DFT results

Within r²SCAN+rVV10, O3 adsorbed on bare amorphous Al2O3 (coverage 0.90 per nm², intact) (remark: one small patch, and a learned potential made the glass) is found to have a shortest bond length between an O atom of the adsorbate and an Al atom of the surface of 1.87 Å and a largest change in O–O bond distance upon adsorption of 0.121 Å.